formula	space group	case	theory	atomic volume [Å^3/atom]
cristobalite-like GeSe2	No. 122	-	GGA-PBEsol	26.8
orthorhombic CuTi5	No. 65	-	r2SCAN meta-GGA	16.1
tetragonal SNF	No. 114	at 4 GPa	vdW-DF3-opt1	12.3
monoclinic HgNa2SiSSe3	No. 8	-	PET-OMAD-S (machine-learned potential)	24.7